First-principles data

Calculations on an In_Al center in fcc aluminium (with 12.5% indium) with PBEsol yield an electronic density of states near the Fermi level (within about 0.4 eV) of 0.412 states/eV per atom.
With GFN1-xTB (tight binding), we obtain for TiMoS2Se2 in P3m1 an electronic density of states near the Fermi level (within about 0.4 eV) of 0.329 states/eV per atom.
With vdW-DF-C09, we obtain for a Bi_S center (site 6 of 8) in NbWMo2S8 in P1 (substitution level 1/16) (remark: doubtful: the average over energy may be far from the value at the Fermi level itself, and can even change the other way) an electronic density of states near the Fermi level (within about 0.4 eV) of 0.247 states/eV per atom.
With PBE, we obtain for cubic Laves phase HfW2 an electronic density of states near the Fermi level (within about 0.4 eV) of 0.441 states/eV per atom.